Q: What does r2SCAN+rVV10 give for zinc blende GaN co-doped with 16.7% Zn and 16.7% Hf on the cation sites (relaxed lattice parameters and positions (zero stress), one Ga<sub>32</sub>Zn<sub>8</sub>Hf<sub>8</sub>N<sub>48</sub> SQS, no configurational averaging)?
A: The Q<sub>Bader</sub>(Ga), mean is 1.64 e, the Q<sub>Bader</sub>(Hf), mean is 2.31 e, the Q<sub>Bader</sub>(Zn), mean is 1.09 e and the Q<sub>Bader</sub>(N), mean is -1.66 e.

Q: What does r2SCAN+rVV10 give for gallium and niobium co-doped HfO<sub>2</sub>, monoclinic P21/c polymorph, 12.5% and 12.5% of cation sites respectively (relaxed lattice parameters and positions (zero stress), one Hf<sub>24</sub>Ga<sub>4</sub>Nb<sub>4</sub>O<sub>64</sub> SQS, no configurational averaging)?
A: The Q<sub>Bader</sub>(Ga), mean is 2.03 e, the Q<sub>Bader</sub>(Hf), mean is 2.72 e, the Q<sub>Bader</sub>(Nb), mean is 2.88 e and the Q<sub>Bader</sub>(O), mean is -1.33 e.

Q: What does r2SCAN+rVV10 give for Ge-doped layered hexagonal GaN with charge-compensating cation vacancies (Ge on 12.5%, vacancies on 4.17% of cation sites), layers held flat (relaxed lattice parameters and positions (zero stress), one Ga<sub>40</sub>Ge<sub>6</sub>N<sub>48</sub> SQS, no configurational averaging)?
A: The Q<sub>Bader</sub>(Ga), mean is 1.71 e, the Q<sub>Bader</sub>(Ge), mean is 2.12 e and the Q<sub>Bader</sub>(N), mean is -1.69 e.

Q: What does r2SCAN+rVV10 give for layered h-GaN (constrained to planar sheets) (in-plane lattice fixed to that of wurtzite (0001) at -2% biaxial strain)?
A: The Q<sub>Bader</sub>(Ga), mean is 1.70 e and the Q<sub>Bader</sub>(N), mean is -1.70 e.

Q: What does r2SCAN+rVV10 give for GaN in the flat-layer P6_3/mmc-type hexagonal structure (planarity imposed), with Sr on 8.33% and Ti on 8.33% of cation sites (relaxed lattice parameters and positions (zero stress), one Ga<sub>40</sub>Sr<sub>4</sub>Ti<sub>4</sub>N<sub>48</sub> SQS, no configurational averaging)?
A: The Q<sub>Bader</sub>(Ga), mean is 1.67 e, the Q<sub>Bader</sub>(Sr), mean is 1.41 e, the Q<sub>Bader</sub>(Ti), mean is 2.07 e and the Q<sub>Bader</sub>(N), mean is -1.68 e.

Q: What does r2SCAN+rVV10 give for rock salt Al0.75Sc0.25N with Ga on 33.3% of the cation sites (stress-free, one quasi-random Al20Ga16Sc12N48 cell)?
A: The Q<sub>Bader</sub>(Ga), mean is 1.73 e, the Q<sub>Bader</sub>(Sc), mean is 1.91 e, the Q<sub>Bader</sub>(Al), mean is 2.52 e and the Q<sub>Bader</sub>(N), mean is -2.10 e.

Q: What does r2SCAN+rVV10 give for zb-GaN:Lu with Lu on 33.3% of cation sites (relaxed lattice parameters and positions (zero stress), one Ga<sub>32</sub>Lu<sub>16</sub>N<sub>48</sub> SQS, no configurational averaging)?
A: The Q<sub>Bader</sub>(Ga), mean is 1.61 e, the Q<sub>Bader</sub>(Lu), mean is 1.92 e and the Q<sub>Bader</sub>(N), mean is -1.71 e.

Task: estimate the r2SCAN+rVV10 result for polar orthorhombic (Pca21) Hf0.5Zr0.5O2 with Ga on 6.25% of the cation sites and compensating vacancies on 1.56% of the O sites (clamped to the polar phase's (111) plane at 0% biaxial strain, in its own lowest orientation, one quasi-random Hf15Zr15Ga2O63 cell).
Answer: Q<sub>Bader</sub>(Ga), mean 2.01 e, Q<sub>Bader</sub>(Hf), mean 2.73 e, Q<sub>Bader</sub>(Zr), mean 2.69 e and Q<sub>Bader</sub>(O), mean -1.35 e

Q: What does r2SCAN+rVV10 give for zinc blende GaN co-doped with 12.5% Zn and 4.17% Mo on the cation sites (relaxed lattice parameters and positions (zero stress), one Ga<sub>40</sub>Zn<sub>6</sub>Mo<sub>2</sub>N<sub>48</sub> SQS, no configurational averaging)?
A: The Q<sub>Bader</sub>(Ga), mean is 1.65 e, the Q<sub>Bader</sub>(Zn), mean is 1.11 e, the Q<sub>Bader</sub>(Mo), mean is 2.24 e and the Q<sub>Bader</sub>(N), mean is -1.61 e.

Q: What does r2SCAN+rVV10 give for wurtzite GaN doped with 16.7% In on the cation sites ((0001) film, +1% biaxial strain, one Ga<sub>40</sub>In<sub>8</sub>N<sub>48</sub> SQS)?
A: The Q<sub>Bader</sub>(Ga), mean is 1.66 e, the Q<sub>Bader</sub>(In), mean is 1.57 e and the Q<sub>Bader</sub>(N), mean is -1.64 e.

Task: estimate the r2SCAN+rVV10 result for wurtzite GaN doped with 16.7% La on the cation sites ((0001) film, -3% biaxial strain, one Ga<sub>40</sub>La<sub>8</sub>N<sub>48</sub> SQS).
Answer: Q<sub>Bader</sub>(Ga), mean 1.64 e, Q<sub>Bader</sub>(La), mean 1.83 e and Q<sub>Bader</sub>(N), mean -1.67 e

Q: What does r2SCAN+rVV10 give for wurtzite GaN with Sc on 41.7% of the cation sites ((0001) film at +1% biaxial strain, one quasi-random Ga28Sc20N48 cell)?
A: The Q<sub>Bader</sub>(Ga), mean is 1.64 e, the Q<sub>Bader</sub>(Sc), mean is 1.89 e and the Q<sub>Bader</sub>(N), mean is -1.74 e.

Q: What does r2SCAN+rVV10 give for wurtzite GaN with In on 8.33% of the cation sites ((0001) film at -3% biaxial strain, one quasi-random Ga44In4N48 cell)?
A: The Q<sub>Bader</sub>(Ga), mean is 1.67 e, the Q<sub>Bader</sub>(In), mean is 1.58 e and the Q<sub>Bader</sub>(N), mean is -1.67 e.

Q: What does r2SCAN+rVV10 give for wurtzite GaN with Gd on 8.33% of the cation sites ((0001) film at +2% biaxial strain, one quasi-random Ga44Gd4N48 cell)?
A: The Q<sub>Bader</sub>(Ga), mean is 1.64 e, the Q<sub>Bader</sub>(Gd), mean is 1.92 e and the Q<sub>Bader</sub>(N), mean is -1.67 e.

Task: estimate the r2SCAN+rVV10 result for Li-Nb co-doped wurtzite GaN with 16.7% Li and 16.7% Nb on the cation sites (relaxed lattice parameters and positions (zero stress), one Ga<sub>32</sub>Li<sub>8</sub>Nb<sub>8</sub>N<sub>48</sub> SQS, no configurational averaging).
Answer: Q<sub>Bader</sub>(Ga), mean 1.65 e, Q<sub>Bader</sub>(Li), mean 0.88 e, Q<sub>Bader</sub>(Nb), mean 2.35 e and Q<sub>Bader</sub>(N), mean -1.64 e

Q: What does r2SCAN+rVV10 give for wurtzite GaN with Sc on 8.33% of the cation sites ((0001) film at +3% biaxial strain, one quasi-random Ga44Sc4N48 cell)?
A: The Q<sub>Bader</sub>(Ga), mean is 1.65 e, the Q<sub>Bader</sub>(Sc), mean is 1.92 e and the Q<sub>Bader</sub>(N), mean is -1.67 e.